Simulation summary

When an H atom (of a hydroxyl; nearest O at 0.971 and 2.19 Å; its O has Ga at 1.94 Å (which has 3 O), Zn at 2.10 Å (4 O), Zn at 2.12 Å (4 O)) at interstitial H (charge -1; as a hydroxyl; nearest metals Ga at 2.4 Å, Zn at 2.5 Å, Ga at 2.7 Å, Zn at 2.8 Å and Ga at 2.9 Å) in non-crystalline Ga-Zn oxide of metal composition Ga:Zn = 2:1 is calculated with DFT-r2SCAN (remark: such values missed their lab check, which had only other elements; a learned potential made the glass; metals trap two of the electrons; includes a lasting rearrangement of the glass), the NQCC C_Q for ²H is 0.285 MHz and the η_Q is 0.06.
We ran LAK on r²SCAN geometries on an H atom (neighbours Zn at 1.68 Å (which has 4 O), Ga at 1.73 Å (3 O), In at 2.30 Å (5 O); nearest O at 2.40 and 2.41 Å) at an O vacancy holding one H (charge -1; as H on metal; the missing O was bonded to 1 In, 1 Ga and 1 Zn; nearest metals Ga at 1.5 Å, In at 1.9 Å, Zn at 2.4 Å, Ga at 3.4 Å and Ga at 3.6 Å) in amorphous In-Ga-Zn oxide (In:Ga:Zn = 2:1:1) (remark: such values missed their lab check, which had only other elements; a learned potential made the glass; it may ionize in a larger cell; metals trap two of the electrons, and in HSE06 such forms are almost never as stable as charge +1) and found that its NQCC C_Q for ²H is 0.071 MHz and its η_Q is 0.34.